Simulation summary

[DFT-r2SCAN] CuRbS4Y2 (space group #63): ΔE(VB1–VB2) = 0.04 eV
[DFT-r2SCAN] O4SiSr2 (space group #70): ΔE(VB1–VB2) = 0.10 eV
[r²SCAN+rVV10] MoO8V2 (space group #35): ΔE(VB1–VB2) = 0.00 eV
[DFT-r2SCAN] CsO3V (space group #57): ΔE(VB1–VB2) = 0.00 eV
[r²SCAN+rVV10] Rb3SeF (space group Pm-3m): ΔE(VB1–VB2) = 0.00 eV
[r²SCAN+rVV10] CsSr2Br5 (space group Immm): ΔE(VB1–VB2) = 0.12 eV
[r²SCAN+rVV10] CsCuSe2Zn (space group #67): ΔE(VB1–VB2) = 0.16 eV
[r²SCAN+rVV10] S2SnSr2Te2 (space group #11): ΔE(VB1–VB2) = 0.55 eV